DFT results

crystal & symmetry & system & method & result \\
\hline
zinc indium gallium oxide (ZnInGaO4) & R3m, rhombohedral & Mg at an interstitial site, ordered approximant, net defect charge +2 e & DFT-PBEsol & minimum principal value of the onsite force-constant tensor Φii of the magnesium atom 8.9 eV/Å²; intermediate principal on-site spring constant k_mid of magnesium 11.9 eV/Å²; on-site spring constant k_max of magnesium in the direction of greatest stiffness 11.9 eV/Å² \\
3C-SiC & - & Mg-for-Si substitution, defect charge of -2 & DFT-HSE06 & onsite force constant Φii of the magnesium atom along any direction 14.9 eV/Å² \\
cubic In2O3 & - & Mg-for-In substitution, In site with C2 symmetry, charge state +1 & DFT-r2SCAN & minimum principal value of the onsite force-constant tensor Φii of the magnesium atom 7.7 eV/Å²; intermediate principal on-site spring constant k_mid of magnesium 11.4 eV/Å²; on-site spring constant k_max of magnesium in the direction of greatest stiffness 12.4 eV/Å² \\